Calculated properties

A vacancy of Zn next to interstitial H in wurtzite ZnO in P63mc (charge +1, spin 1, about Cs symmetry, nucleus: Zn with 4 O at 1.94 to 2.01 Å, 2.01 Å from the atom with the most spin, mean of 2 alike, the lower in isotropic coupling's size of 2 such) was studied in PBEsol on HSE06 geometries (remark: the isotropic part lacks core polarization), where its isotropic ⁶⁷Zn hyperfine coupling a equals -7.42 MHz and its axial ⁶⁷Zn hyperfine coupling b (A∥ = a + 2b) equals -0.95 MHz.